| Crystal | Case | Theory | Remark | E$_{coads}$(with ZPE) − E$_{coads}$(without ZPE) for both molecules before reaction [eV] |
|---|---|---|---|---|
| α-cristobalite SiO2(101) with 4.9 single silanols per nm² | etch step (*NH)2(*O)SiF + HF(g) + NH3(g) → (*NH)2SiF2 + *OH + NH3(g) (HF breaking the Si-O back bond, with NH3 as the proton's relay; NH in place of two of the site's O neighbours), 1.63 nm² cell | r2SCAN+rVV10 | a proton is already shared or passed in the adsorbed state | 0.26 |